Simulation summary

[DFT-r2SCAN] Na2LiO3 in Cm (remark: doubtful: the cell and its end members may not have kept one structure): alloy formation enthalpy from the C2/m parent compounds LiO and NaO = 35.10 meV atom⁻¹